HfZrSiP in R3m, on the lattice of HfZrAsP | GGA-PBEsol | resistivity times mean free path, ρλ (in the basal plane): 17.12 10⁻¹⁶ Ω m² | resistivity times mean free path, ρλ (along c): 13.60 10⁻¹⁶ Ω m²
Cd3STe2 in Cmc21, on the lattice of Hg3STe2 | r2SCAN+D3(BJ) | theoretical smallest direct gap: 1.249 eV
Cs2KRbAu4Se4 in Imm2 | SCAN | theoretical smallest direct gap: 2.277 eV
CsRbCaThSe4 in P2/m | PET-MAD-S 1.6+D3(BJ) (machine-learned potential) | volume: 32.9 Å³ per atom
ordered ZnS0.5Se0.5 in P-4m2, +1.6% biaxial strain in the (001) plane | r²SCAN | static dielectric constant: 9.2
ordered ZrW0.5Mo0.5 in P4mm | GGA-PBEsol | elastic constant C33: 175.3 GPa | elastic constant C44: 64.93 GPa | Drude plasma energy (mean over directions): 5.378 eV | Drude plasma energy (in the basal plane): 5.782 eV | Drude plasma energy (along c): 4.463 eV | resistivity times mean free path, ρλ (mean over directions): 8.700 10⁻¹⁶ Ω m²
TaNbWAg3 in Pm | SG4 | volume: 16.5 Å³ per atom
K2PbHfTe4 in P2/m, at 1.5 GPa | HSE | volume: 33.7 Å³ per atom
MgCdZn2Te2S2 in Cm | r²SCAN | mean distance from S to its 4 nearest neighbours: 2.444 Å | mean distance from Te to its 4 nearest neighbours: 2.722 Å
YScCTe in P-3m1 | GGA-PBEsol | formation energy: -0.91 eV per atom
Cd2HgSeTe2 in Imm2 | GGA-PBEsol | formation energy: -0.32 eV per atom
SrCa2As2 in P-3m1 | GGA-PBEsol | long-wavelength refractive index (mean over directions): 2.736
W2NbSi6 in Fmmm | GGA-PBEsol | density of states within about 0.2 eV of the Fermi level: 0.273 states/eV per atom | shear modulus (Hill average): 170.8 GPa | Young's modulus (Hill average): 405.1 GPa | Poisson's ratio (Hill average): 0.186 | longitudinal speed of sound in a polycrystal: 7.228 km/s | transverse speed of sound in a polycrystal: 4.490 km/s
LiTlC in F-43m | WC | longitudinal speed of sound in a polycrystal: 4.258 km/s | transverse speed of sound in a polycrystal: 2.566 km/s | elastic Debye temperature: 349.9 K
Nb3Cu2AuZn6 in Cmmm | HSE | density of states within about 0.4 eV of the Fermi level: 0.320 states/eV per atom | energy of mixing from NbCuZn2 and NbAuZn2 in the P4/mmm structure: -6.534 meV/atom
ZnHfSiO5 in C2/c | r²SCAN | formation energy: -2.92 eV per atom